First-principles data

Task: estimate the DFT-r2SCAN result for the (11-20) surface of Mg2InTaO6 (R3) (ending in O over 2 O, from the bulk band edges).
Answer: electron affinity χ 2.8 eV